Computed values

1. NdNiAl2 [Cmcm], +1% uniaxial strain along [001]: GGA-PBEsol (remark: doubtful: the cells may be in different spin or electronic states, so their differences needn't come from the stated change) mean strain normal to the load axis -0.247 %